DFT results

| compound | system | functional | remark | result |
|---|---|---|---|---|
| α-cristobalite SiO$_{2}$(101) with a single-silanol density of 4.9 nm⁻² | band of the symmetric Si-O stretch of O bonded to C and Si (mixed with the skeletal bend at Si bonded to C and three O; one mode per cell) at the reacting site after the step O-H* + Si(nPr)(OMe)3 → O-Si(nPr)(OMe)2* + MeOH, computational cell 1.6 nm² in area | r2SCAN+rVV10 | such values missed their lab check in r2SCAN+rVV10; the product may have lower forms | vibrational frequency in the harmonic approximation 778 cm-1 |
| (001)-oriented silicon (2×1 surface, bare apart from the active site) | band of the Si-H stretch of SiH bonded to Ge and two Si (one mode per cell) at the reacting site before the step H* + H* → H2(g) (at the two atoms of one dimer (Si-H and Ge-H)), computational cell 2.4 nm² in area | r2SCAN+rVV10 | - | vibrational frequency in the harmonic approximation 2171 cm-1; anharmonicity-corrected wavenumber (Morse model) 2091 cm-1; harmonic frequency ω of the deuterated analog (D for H) 1562 cm-1 |